* vacancy-ordered double perovskite Rb2GeCl6 [Fm-3m]: DFT-PBE volume 29.8 Å³/atom